We ran r²SCAN on an In atom (with a share of the trapped electrons; neighbours O at 2.15, 2.21, 2.28 and 2.58 Å; nearest metal In at 2.79 Å; 4.69 Å from the defect) at interstitial H (charge -1; as a hydroxyl; nearest metals Ga at 2.4 Å, In at 2.8 Å, In at 3.0 Å, In at 3.2 Å and Ga at 3.2 Å) in amorphous indium gallium zinc oxide with an atomic ratio of In:Ga:Zn = 3:2:1 (remark: not checked against measurements; a learned potential made the glass; it may ionize in a larger cell; metals trap two of the electrons, and in HSE06 such forms are almost never as stable as charge +1; includes a lasting rearrangement of the glass; without the cell's charged background, about 0.2 eV higher per unit of positive charge; with the core hole its sign may differ) and found that its initial-state contribution to the In 1s binding energy shift from the average over In atoms in the defect-free film is 0.60 eV and its change in the atom's initial-state In 1s binding energy on introducing the defect is 0.23 eV.
When an In atom (with a share of the trapped electrons; neighbours O at 2.16, 2.17, 2.20 and 2.64 Å; nearest metal In at 2.83 Å; 4.54 Å from the defect) at interstitial H (charge -1; as a hydroxyl; nearest metals Ga at 2.5 Å, In at 2.6 Å, In at 2.7 Å, Ga at 2.8 Å and In at 3.5 Å) in a-InGaO (In:Ga = 2:1) is calculated with r²SCAN (remark: not checked against measurements; a learned potential made the glass; it may ionize in a larger cell; metals trap two of the electrons, and in HSE06 such forms are almost never as stable as charge +1; without the cell's charged background, about 0.2 eV higher per unit of positive charge; with the core hole its sign may differ), the initial-state contribution to the In 1s binding energy shift from the average over In atoms in the defect-free film is 0.15 eV and the change in the atom's initial-state In 1s binding energy on introducing the defect is -0.42 eV.
When an In atom (bonded to 6 O; to 5 O without the defect; 3.92 Å from the defect) at an O vacancy holding two H (charge 0; as two H on metals; the missing O was bonded to 1 In and 2 Zn; nearest metals Zn at 1.9 Å, In at 2.1 Å, Zn at 2.1 Å, Zn at 2.8 Å and Zn at 3.0 Å) in amorphous indium gallium zinc oxide with an atomic ratio of In:Ga:Zn = 5:1:6 is calculated with r²SCAN (remark: not checked against measurements; a learned potential made the glass; includes a lasting rearrangement of the glass; with the core hole its sign may differ), the initial-state contribution to the In 1s binding energy shift from the average over In atoms in the defect-free film is 0.06 eV and the change in the atom's initial-state In 1s binding energy on introducing the defect is -0.32 eV.
We ran r²SCAN on an In atom (bonded to 5 O; to 6 O without the defect; 2.43 Å from the defect) at an O vacancy with one H 2.5 Å away (charge -1; as H on metal; the missing O was bonded to 4 In; the metals nearest to the vacant site are In at 1.6 Å, In at 1.9 Å, In at 2.4 Å, In at 2.6 Å and Zn at 3.6 Å) in a-InZnO (In:Zn = 2:1) (remark: not checked against measurements; a learned potential made the glass; it may ionize in a larger cell; metals trap two of the electrons, and in HSE06 such forms are almost never as stable as charge +1; without the cell's charged background, about 0.2 eV higher per unit of positive charge; with the core hole its sign may differ) and found that its initial-state contribution to the In 1s binding energy shift from the average over In atoms in the defect-free film is 0.14 eV and its change in the atom's initial-state In 1s binding energy on introducing the defect is 0.30 eV.
When an In atom (with a share of the trapped electrons; neighbours O at 2.06, 2.24, 2.24 and 2.38 Å; nearest metal In at 3.19 Å; 3.72 Å from the defect) at interstitial H (charge -1; as a hydroxyl; nearest metals In at 2.6 Å, In at 2.7 Å, In at 2.7 Å, In at 2.8 Å and In at 2.9 Å) in amorphous form of In2O3 is calculated with r²SCAN (remark: not checked against measurements; a learned potential made the glass; it may ionize in a larger cell; metals trap two of the electrons, and in HSE06 such forms are almost never as stable as charge +1; includes a lasting rearrangement of the glass; without the cell's charged background, about 0.2 eV higher per unit of positive charge; with the core hole its sign may differ), the initial-state contribution to the In 1s binding energy shift from the average over In atoms in the defect-free film is 0.49 eV and the change in the atom's initial-state In 1s binding energy on introducing the defect is 0.33 eV.
When an In atom (with a share of the trapped electrons; neighbours O at 2.12, 2.19, 2.24 and 2.45 Å; nearest metal Zn at 2.67 Å; 4.18 Å from the defect) at interstitial H (charge -1; as a hydroxyl; nearest metals Ga at 2.3 Å, In at 2.8 Å, In at 2.8 Å, In at 2.9 Å and Ga at 2.9 Å) in amorphous indium gallium zinc oxide with an atomic ratio of In:Ga:Zn = 2:3:1 is calculated with r²SCAN (remark: not checked against measurements; a learned potential made the glass; metals trap two of the electrons, and in HSE06 such forms are almost never as stable as charge +1; includes a lasting rearrangement of the glass; without the cell's charged background, about 0.2 eV higher per unit of positive charge; with the core hole its sign may differ), the initial-state contribution to the In 1s binding energy shift from the average over In atoms in the defect-free film is 0.51 eV and the change in the atom's initial-state In 1s binding energy on introducing the defect is 0.21 eV.
We ran r²SCAN on an In atom (neighbours O at 2.07, 2.14, 2.17 and 2.23 Å; H at 1.97 Å; nearest metal Zn at 3.22 Å; 1.97 Å from the defect) at an O vacancy holding one H (charge +1; as H on metal; the missing O was bonded to 2 In and 1 Ga; nearest metals In at 2.1 Å, In at 2.3 Å, Ga at 2.7 Å, Zn at 3.0 Å and Ga at 3.2 Å) in amorphous indium gallium zinc oxide with an atomic ratio of In:Ga:Zn = 2:1:3 (remark: not checked against measurements; a learned potential made the glass; includes a lasting rearrangement of the glass; without the cell's charged background, about 0.2 eV higher per unit of positive charge; with the core hole its sign may differ) and found that its initial-state contribution to the In 1s binding energy shift from the average over In atoms in the defect-free film is 0.72 eV and its change in the atom's initial-state In 1s binding energy on introducing the defect is 0.61 eV.
When an In atom (bonded to 4 O; to 5 O without the defect; 2.07 Å from the defect) at an O vacancy with one H 3.2 Å away (charge -1; as H on metal; the missing O was bonded to 2 In, 1 Ga and 1 Zn; the metals nearest to the vacant site are Ga at 1.5 Å, In at 1.9 Å, In at 2.1 Å, Ga at 3.7 Å and In at 3.8 Å) in amorphous In-Ga-Zn oxide (In:Ga:Zn = 4:1:1) is calculated with r²SCAN (remark: not checked against measurements; a learned potential made the glass; it may ionize in a larger cell; metals trap two of the electrons, and in HSE06 such forms are almost never as stable as charge +1; includes a lasting rearrangement of the glass; without the cell's charged background, about 0.2 eV higher per unit of positive charge; with the core hole its sign may differ), the initial-state contribution to the In 1s binding energy shift from the average over In atoms in the defect-free film is 0.67 eV and the change in the atom's initial-state In 1s binding energy on introducing the defect is 0.31 eV.
When an In atom (bonded to 5 O; 2.68 Å from the defect) at interstitial H (charge +1; as a hydroxyl; nearest metals In at 2.6 Å, In at 2.7 Å, In at 2.7 Å, In at 2.8 Å and In at 2.8 Å) in a-InZnO (In:Zn = 5:1) is calculated with r²SCAN (remark: not checked against measurements; a learned potential made the glass; without the cell's charged background, about 0.2 eV higher per unit of positive charge; with the core hole its sign may differ), the initial-state contribution to the In 1s binding energy shift from the average over In atoms in the defect-free film is -0.19 eV and the change in the atom's initial-state In 1s binding energy on introducing the defect is 0.25 eV.
When an In atom (bonded to 6 O; 3.44 Å from the defect) at interstitial H (charge +1; as a hydroxyl; nearest metals Ga at 2.4 Å, Ga at 2.6 Å, Ga at 2.9 Å, Ga at 2.9 Å and In at 3.1 Å) in a-InGaO (In:Ga = 1:5) is calculated with r²SCAN (remark: not checked against measurements; a learned potential made the glass; includes a lasting rearrangement of the glass; without the cell's charged background, about 0.2 eV higher per unit of positive charge; with the core hole its sign may differ), the initial-state contribution to the In 1s binding energy shift from the average over In atoms in the defect-free film is -0.21 eV and the change in the atom's initial-state In 1s binding energy on introducing the defect is -0.02 eV.
We ran r²SCAN on an In atom (with a share of the trapped electrons; neighbours O at 2.10, 2.15, 2.32 and 2.49 Å; nearest metal Zn at 2.54 Å; 1.97 Å from the defect) at an O vacancy with one H 2.2 Å away (charge -1; as H on metal; the missing O was bonded to 2 In and 1 Zn; the metals nearest to the vacant site are Zn at 1.7 Å, In at 2.0 Å, In at 2.4 Å, Zn at 2.9 Å and Ga at 3.5 Å) in amorphous In-Ga-Zn oxide (In:Ga:Zn = 2:1:2) (remark: not checked against measurements; a learned potential made the glass; metals trap two of the electrons, and in HSE06 such forms are almost never as stable as charge +1; without the cell's charged background, about 0.2 eV higher per unit of positive charge; with the core hole its sign may differ) and found that its initial-state contribution to the In 1s binding energy shift from the average over In atoms in the defect-free film is -0.05 eV and its change in the atom's initial-state In 1s binding energy on introducing the defect is 0.52 eV.
We ran r²SCAN on an In atom (bonded to 6 O; 3.71 Å from the defect) at an O vacancy holding one H (charge +1; as H on metal; the missing O was bonded to 2 In and 2 Zn; nearest metals Zn at 1.7 Å, Zn at 1.8 Å, In at 2.5 Å, In at 2.7 Å and Zn at 3.6 Å) in amorphous indium gallium zinc oxide with an atomic ratio of In:Ga:Zn = 3:1:1 (remark: not checked against measurements; a learned potential made the glass; without the cell's charged background, about 0.2 eV higher per unit of positive charge; with the core hole its sign may differ) and found that its initial-state contribution to the In 1s binding energy shift from the average over In atoms in the defect-free film is -0.35 eV and its change in the atom's initial-state In 1s binding energy on introducing the defect is 0.11 eV.
We ran r²SCAN on an In atom (bonded to 5 O; 2.79 Å from the defect) at interstitial H (charge +1; as a hydroxyl; nearest metals Zn at 2.6 Å, In at 2.6 Å, In at 2.7 Å, In at 2.7 Å and In at 2.8 Å) in amorphous indium gallium zinc oxide with an atomic ratio of In:Ga:Zn = 5:1:3 (remark: not checked against measurements; a learned potential made the glass; without the cell's charged background, about 0.2 eV higher per unit of positive charge; with the core hole its sign may differ) and found that its initial-state contribution to the In 1s binding energy shift from the average over In atoms in the defect-free film is 0.09 eV and its change in the atom's initial-state In 1s binding energy on introducing the defect is 0.23 eV.
When an In atom (bonded to 6 O; 3.57 Å from the defect) at an O vacancy (charge 0; the missing O was bonded to 3 In and 1 Ga; nearest metals Ga at 1.5 Å, In at 2.0 Å, In at 2.4 Å, In at 2.5 Å and Ga at 3.5 Å) in a-InGaO (In:Ga = 1:1) is calculated with r²SCAN (remark: not checked against measurements; a learned potential made the glass; with the core hole its sign may differ), the initial-state contribution to the In 1s binding energy shift from the average over In atoms in the defect-free film is -0.49 eV and the change in the atom's initial-state In 1s binding energy on introducing the defect is -0.26 eV.
We ran r²SCAN on an In atom (bonded to 5 O; 2.88 Å from the defect) at interstitial H (charge -1; as a hydroxyl; nearest metals Zn at 2.5 Å, Zn at 2.5 Å, In at 2.7 Å, In at 2.9 Å and Zn at 3.0 Å) in a-InZnO (In:Zn = 1:2) (remark: not checked against measurements; a learned potential made the glass; it may ionize in a larger cell; metals trap two of the electrons, and in HSE06 such forms are almost never as stable as charge +1; includes a lasting rearrangement of the glass; without the cell's charged background, about 0.2 eV higher per unit of positive charge; with the core hole its sign may differ) and found that its initial-state contribution to the In 1s binding energy shift from the average over In atoms in the defect-free film is 0.15 eV and its change in the atom's initial-state In 1s binding energy on introducing the defect is -0.12 eV.
When an In atom (bonded to 5 O; 3.69 Å from the defect) at an O vacancy with one H 4.0 Å away (charge -1; as H on metal; the missing O was bonded to 1 In, 1 Ga and 1 Zn; the metals nearest to the vacant site are Ga at 1.4 Å, In at 1.7 Å, Zn at 2.2 Å, Zn at 3.3 Å and In at 3.5 Å) in amorphous form of InGaZnO4 is calculated with r²SCAN (remark: not checked against measurements; a learned potential made the glass; metals trap two of the electrons, and in HSE06 such forms are almost never as stable as charge +1; without the cell's charged background, about 0.2 eV higher per unit of positive charge; with the core hole its sign may differ), the initial-state contribution to the In 1s binding energy shift from the average over In atoms in the defect-free film is -0.21 eV and the change in the atom's initial-state In 1s binding energy on introducing the defect is -0.11 eV.
We ran r²SCAN on an In atom (bonded to 5 O; 2.19 Å from the defect) at an O vacancy holding one H (charge -1; as H on metal; the missing O was bonded to 3 In and 1 Ga; nearest metals Ga at 1.8 Å, In at 2.2 Å, In at 2.4 Å, In at 2.7 Å and Ga at 2.8 Å) in a-InGaO (In:Ga = 1:2) (remark: not checked against measurements; a learned potential made the glass; metals trap two of the electrons, and in HSE06 such forms are almost never as stable as charge +1; includes a lasting rearrangement of the glass; without the cell's charged background, about 0.2 eV higher per unit of positive charge; with the core hole its sign may differ) and found that its initial-state contribution to the In 1s binding energy shift from the average over In atoms in the defect-free film is 0.35 eV and its change in the atom's initial-state In 1s binding energy on introducing the defect is 0.29 eV.
When an In atom (bonded to 5 O; to 6 O without the defect; 2.43 Å from the defect) at an O vacancy (charge +2; the missing O was bonded to 3 In and 1 Zn; nearest metals Zn at 2.4 Å, In at 2.4 Å, In at 2.5 Å, In at 2.7 Å and In at 2.9 Å) in amorphous indium gallium zinc oxide with an atomic ratio of In:Ga:Zn = 1:3:6 is calculated with r²SCAN (remark: not checked against measurements; a learned potential made the glass; includes a lasting rearrangement of the glass; without the cell's charged background, about 0.2 eV higher per unit of positive charge; with the core hole its sign may differ), the initial-state contribution to the In 1s binding energy shift from the average over In atoms in the defect-free film is -0.32 eV and the change in the atom's initial-state In 1s binding energy on introducing the defect is -0.05 eV.
We ran r²SCAN on an In atom (bonded to 4 O; 3.70 Å from the defect) at an O vacancy (charge +2; the missing O was bonded to 4 Zn; nearest metals Zn at 1.9 Å, Zn at 2.1 Å, Zn at 2.4 Å, Zn at 2.9 Å and Zn at 2.9 Å) in a-InZnO (In:Zn = 1:3) (remark: not checked against measurements; a learned potential made the glass; without the cell's charged background, about 0.2 eV higher per unit of positive charge; with the core hole its sign may differ) and found that its initial-state contribution to the In 1s binding energy shift from the average over In atoms in the defect-free film is 0.52 eV and its change in the atom's initial-state In 1s binding energy on introducing the defect is 0.05 eV.
We ran r²SCAN on an In atom (neighbours O at 2.08, 2.10, 2.16 and 2.17 Å; H at 1.89 Å; nearest metal Ga at 3.22 Å; 1.89 Å from the defect) at two interstitial H from a split H2 (charge 0; as one H on metal and a hydroxyl; the metals nearest to either H are In at 1.9 Å, In at 2.0 Å, In at 2.5 Å, In at 2.6 Å and In at 2.7 Å) in amorphous In-Ga-Zn oxide (In:Ga:Zn = 10:1:1) (remark: not checked against measurements; a learned potential made the glass; with the core hole its sign may differ) and found that its initial-state contribution to the In 1s binding energy shift from the average over In atoms in the defect-free film is 0.32 eV and its change in the atom's initial-state In 1s binding energy on introducing the defect is -0.01 eV.
We ran r²SCAN on an In atom (bonded to 6 O and 1 H; to 6 O without the defect; 2.15 Å from the defect) at interstitial H (charge -1; as H on metal; nearest metals In at 1.8 Å, In at 2.1 Å, In at 2.3 Å, In at 2.8 Å and In at 3.5 Å) in a-InGaO (In:Ga = 3:1) (remark: not checked against measurements; a learned potential made the glass; usually not the lowest form at this charge; without the cell's charged background, about 0.2 eV higher per unit of positive charge; with the core hole its sign may differ) and found that its initial-state contribution to the In 1s binding energy shift from the average over In atoms in the defect-free film is -0.14 eV and its change in the atom's initial-state In 1s binding energy on introducing the defect is 0.08 eV.
We ran r²SCAN on an In atom (bonded to 4 O; 3.86 Å from the defect) at interstitial H (charge -1; as a hydroxyl; nearest metals Zn at 2.6 Å, Ga at 2.7 Å, In at 2.7 Å, In at 2.7 Å and Zn at 3.1 Å) in amorphous indium gallium zinc oxide with an atomic ratio of In:Ga:Zn = 2:1:1 (remark: not checked against measurements; a learned potential made the glass; it may ionize in a larger cell; metals trap two of the electrons, and in HSE06 such forms are almost never as stable as charge +1; without the cell's charged background, about 0.2 eV higher per unit of positive charge; with the core hole its sign may differ) and found that its initial-state contribution to the In 1s binding energy shift from the average over In atoms in the defect-free film is 0.22 eV and its change in the atom's initial-state In 1s binding energy on introducing the defect is 0.04 eV.